Computed values

Crystal, Space group, System, Method, Result
ScHfCo2, Fm-3m, -, DFT-r2SCAN, Sc 3d PDOS at EF (states/eV/Sc atom) 0.24; Hf 5d PDOS at EF (states/eV/Hf atom) 0.45; Co 3d PDOS at EF (states/eV/Co atom) 0.16
GdCdGa, "P-62m, #189", -, DFT-r2SCAN, magnetic moment 0.00 Bohr magnetons per atom
C8H8Cl2N4, "P-1, #2", -, r2SCAN+rVV10 shifted to the HSE06 gap, direct-transition absorption onset at α = 1 × 10⁴ cm⁻¹ 4.11 eV; calculated absorption edge offset above Eg 0.00 eV; direct-transition absorption onset at α = 10 × 10⁴ cm⁻¹ 4.18 eV; α_dir(589 nm) 0.00 per μm; limiting efficiency of a 0.5-micrometre-thick solar cell based on the direct absorption spectrum 0.0 %
La3RuN, Pnma, -, DFT-r2SCAN, real dielectric function ε1(633 nm) 4.2; imaginary part of the dielectric function at 633 nm 19
Y4As2PTe, P2/m, -, r2SCAN+rVV10, electric field gradient Vzz at P 0.29 ×10²¹ V/m²; EFG asymmetry (P) 0.38; electric field gradient Vzz at Te -2.00 ×10²¹ V/m²; EFG asymmetry (Te) 0.52
C9H12ClN, P-1, -, DFT-HSE06, calculated bandgap 3.91 eV
Rb3La2YO6, "C2/m, #12", -, DFT-r2SCAN, r2SCAN gap without SOC 3.86 eV
Ti6C3O2, C2/m, -, DFT-r2SCAN, formation enthalpy -1.68 eV per atom
Ca2Ni2Rh, Immm, -, DFT-r2SCAN, K0 83 GPa
Mg30CoFeO32, P4/mmm, -, r2SCAN+U, linear pressure coefficient of Eg -7.0 meV/GPa; calculated band gap volume deformation potential 1.18 eV; log-log slope of magnetic moment versus volume 0.00; bulk modulus 168 GPa
La8Sn5Bi, "I-4, #82", -, DFT-r2SCAN, volume per atom 34.1 Å^3/atom
CuMnIn2Te4, "I-42m, #121", -, r2SCAN+rVV10, formation enthalpy -0.31 eV per atom
KSrAsO4, "P212121, #19", -, r2SCAN + spin-orbit coupling, r²SCAN energy gap with spin-orbit interaction 4.87 eV
K3Ac2NpS6, C2/m, 237Np Mössbauer spectrum, r2SCAN+rVV10, neptunium isomer shift referenced to NpAl2 24 mm/s
Sc2ZnSe, "Cmcm, #63", -, DFT-r2SCAN, elastic stiffness C44 47.5 GPa; elastic stiffness C55 86.5 GPa; elastic stiffness C66 48.9 GPa
C8H12Br4Se, "P-1, #2", -, r2SCAN+rVV10, electron effective mass 2.30 m₀